DFT results

tetragonal SrTiO<sub>3</sub> in I4/mcm, Ti-site Os, charge +2, spin 1, about C1 symmetry, nucleus: O with 1 Os at 1.87 Å, 1 Ti at 2.15 Å and 2 Sr at 2.72 to 2.73 Å, 1.87 Å from the atom with the most spin, mean of 2 alike / HSE06 (remark: some of the distortion may be the host's own) / ¹⁷O isotropic hyperfine coupling constant -3.15 MHz / anisotropic part b of the ¹⁷O hyperfine interaction (A∥ = a<sub>iso</sub> + 2b) -9.61 MHz / quadrupolar coupling constant χ of oxygen-17 3.07 MHz / asymmetry parameter η 0.84 / integrated spin magnetization in the atom's Voronoi volume 0.098 electrons / atomic s spin population ρ<sub>s</sub> (PAW sphere) 0.001 electrons
θ-Al<sub>2</sub>O<sub>3</sub>, pair made of Al-site Mg and an Al monovacancy, charge -1, spin 3/2, on the Al site with 4 O at a mean 1.77 Å and the Al site with 6 O at a mean 1.93 Å, about Cs symmetry, nucleus: O with 3 Al at 1.89 to 1.91 Å and 1 O at 2.17 Å, 5.57 Å from the atom with the most spin / r²SCAN on HSE06 geometries (remark: the ground state is unsure; in a test radical the isotropic part was over 25% off the all-electron value) / ¹⁷O isotropic hyperfine coupling constant -20.8 MHz / anisotropic part b of the ¹⁷O hyperfine interaction (A∥ = a<sub>iso</sub> + 2b) -28.3 MHz
ferroelectric orthorhombic HfO<sub>2</sub>, pair made of Hf-site Ti and an O monovacancy, charge -1, spin 1/2, on the O site with 4 Hf at a mean 2.18 Å, about C1 symmetry, nucleus: O with 1 Ti at 1.99 Å and 2 Hf at 2.06 to 2.10 Å, 1.99 Å from the atom with the most spin / DD-PBE0 on HSE06 geometries (remark: the electron may be partly the host's own) / ¹⁷O isotropic hyperfine coupling constant 4.30 MHz / anisotropic part b of the ¹⁷O hyperfine interaction (A∥ = a<sub>iso</sub> + 2b) -0.87 MHz / quadrupolar coupling constant χ of oxygen-17 1.61 MHz / integrated spin magnetization in the atom's Voronoi volume -0.001 electrons
cubic Y<sub>2</sub>O<sub>3</sub> in Ia-3, Y-site Sb, charge -3, spin 1/2, on the Y site with 6 O at a mean 2.28 Å, about C2 symmetry, nucleus: O with 3 Y at 2.20 to 2.23 Å, 3.26 Å from the atom with the most spin, mean of 2 alike / r²SCAN on HSE06 geometries (remark: this charge is never the stable one; in a test radical the isotropic part was over 25% off the all-electron value) / ¹⁷O isotropic hyperfine coupling constant -14.4 MHz / anisotropic part b of the ¹⁷O hyperfine interaction (A∥ = a<sub>iso</sub> + 2b) -3.59 MHz
beta-Ga<sub>2</sub>O<sub>3</sub>, pair made of Ga-site Fe and an interstitial Li atom, charge +1, spin 5/2, on the Ga site with 6 O at a mean 2.00 Å, about C1 symmetry, nucleus: O with 3 Ga at 1.87 to 2.08 Å and 1 Fe at 2.11 Å, 2.11 Å from the atom with the most spin / r²SCAN on HSE06 geometries (remark: in a test radical the isotropic part was over 25% off the all-electron value) / ¹⁷O isotropic hyperfine coupling constant -11.3 MHz / anisotropic part b of the ¹⁷O hyperfine interaction (A∥ = a<sub>iso</sub> + 2b) -2.98 MHz
baddeleyite (ZrO<sub>2</sub>), pair made of O-site C and Zr-site Hf, charge -1, spin 1/2, on the O site with 4 Zr at a mean 2.21 Å, about C1 symmetry, nucleus: O with 1 Hf at 2.15 Å and 3 Zr at 2.19 to 2.26 Å, 2.69 Å from the atom with the most spin / PBEsol on HSE06 geometries (remark: this charge is never the stable one) / ¹⁷O isotropic hyperfine coupling constant -6.97 MHz / anisotropic part b of the ¹⁷O hyperfine interaction (A∥ = a<sub>iso</sub> + 2b) -5.85 MHz / quadrupolar coupling constant χ of oxygen-17 -0.64 MHz / integrated spin magnetization in the atom's Voronoi volume 0.039 electrons
anatase TiO<sub>2</sub> in I4<sub>1</sub>/amd, Ti-site Cr, charge +2, spin 1, about Cs symmetry, nucleus: O with 2 Ti at 1.92 to 1.94 Å and 1 Cr at 2.06 Å, 2.06 Å from the atom with the most spin / DD-PBE0 on HSE06 geometries (remark: a lower, rearranged state exists; the ground state is unsure) / ¹⁷O isotropic hyperfine coupling constant 0.12 MHz / anisotropic part b of the ¹⁷O hyperfine interaction (A∥ = a<sub>iso</sub> + 2b) -3.27 MHz / quadrupolar coupling constant χ of oxygen-17 2.40 MHz / integrated spin magnetization in the atom's Voronoi volume 0.027 electrons
zircon-type HfSiO<sub>4</sub>, pair made of a Si antisite on the Hf site and an O monovacancy, charge +1, spin 1/2, about Cs symmetry, nucleus: O with 1 Si at 1.59 Å and 1 Hf at 2.00 Å, 3.51 Å from the atom with the most spin, mean of 2 alike / r²SCAN on HSE06 geometries (remark: this charge is never the stable one; in a test radical the isotropic part was over 25% off the all-electron value) / ¹⁷O isotropic hyperfine coupling constant -5.50 MHz / anisotropic part b of the ¹⁷O hyperfine interaction (A∥ = a<sub>iso</sub> + 2b) -1.81 MHz
MgO, pair made of Mg-site Li and O-site N, charge +1, spin 1/2, about C1 symmetry, nucleus: O with 1 N at 1.44 Å, 1 Li at 1.92 Å and 3 Mg at 1.99 to 2.28 Å, 1.44 Å from the atom with the most spin / r²SCAN on HSE06 geometries (remark: this charge is never the stable one; in a test radical the isotropic part was over 25% off the all-electron value) / ¹⁷O isotropic hyperfine coupling constant -24.7 MHz / anisotropic part b of the ¹⁷O hyperfine interaction (A∥ = a<sub>iso</sub> + 2b) -25.6 MHz
quartz-type GeO<sub>2</sub>, Ge-site Y, charge +1, spin 1, about C1 symmetry, nucleus: O with 1 Ge at 1.78 Å, with the most spin / PBEsol on HSE06 geometries (remark: a lower, rearranged state exists; the ground state is unsure) / ¹⁷O isotropic hyperfine coupling constant -11.1 MHz / anisotropic part b of the ¹⁷O hyperfine interaction (A∥ = a<sub>iso</sub> + 2b) -50.2 MHz / quadrupolar coupling constant χ of oxygen-17 -9.69 MHz / integrated spin magnetization in the atom's Voronoi volume 0.942 electrons
rutile SnO<sub>2</sub>, Sn-site W, charge +1, spin 1/2, about D2h symmetry, nucleus: O with 3 Sn at 2.05 to 2.06 Å, 4.98 Å from the atom with the most spin, mean of 4 alike / PBEsol on HSE06 geometries (remark: sensitive to the k-mesh; rough, as it's sensitive to the k-mesh) / ¹⁷O isotropic hyperfine coupling constant -2.60 MHz / anisotropic part b of the ¹⁷O hyperfine interaction (A∥ = a<sub>iso</sub> + 2b) -0.95 MHz
alpha-quartz SiO<sub>2</sub>, pair made of O-site S and Si-site Sn, charge -1, spin 1/2, about C1 symmetry, nucleus: O with 1 Si at 1.59 Å and 1 Sn at 2.01 Å, 2.01 Å from the atom with the most spin / PBEsol on HSE06 geometries / ¹⁷O isotropic hyperfine coupling constant -104 MHz / anisotropic part b of the ¹⁷O hyperfine interaction (A∥ = a<sub>iso</sub> + 2b) -23.9 MHz / quadrupolar coupling constant χ of oxygen-17 3.62 MHz / integrated spin magnetization in the atom's Voronoi volume 0.156 electrons
HfZrO4 in Pc, C on O's site next to Ga on Hf's site, polar orthorhombic phase, Hf and Zr in alternate (001) planes, charge 0, spin 1/2, on the O site with 2 Hf and 1 Zr at a mean 2.11 Å, about C1 symmetry, nucleus: O with 1 C at 1.44 Å, 1 Hf at 2.11 Å and 2 Zr at 2.24 to 2.83 Å, 1.44 Å from the atom with the most spin / HSE06 (remark: this charge is never the stable one) / ¹⁷O isotropic hyperfine coupling constant -5.90 MHz / anisotropic part b of the ¹⁷O hyperfine interaction (A∥ = a<sub>iso</sub> + 2b) -12.2 MHz / quadrupolar coupling constant χ of oxygen-17 -7.45 MHz / asymmetry parameter η 0.67 / integrated spin magnetization in the atom's Voronoi volume 0.071 electrons / atomic s spin population ρ<sub>s</sub> (PAW sphere) 0.001 electrons
hexagonal La2O3 in P-3m1, Zn on La's site, charge -2, spin 1/2, about Cs symmetry, nucleus: O with 5 La at 2.38 to 2.90 Å, 3.13 Å from the atom with the most spin, mean of 3 alike / r²SCAN on HSE06 geometries (remark: this charge is never the stable one; in a test radical the isotropic part was over 25% off the all-electron value) / ¹⁷O isotropic hyperfine coupling constant -23.2 MHz / anisotropic part b of the ¹⁷O hyperfine interaction (A∥ = a<sub>iso</sub> + 2b) -4.09 MHz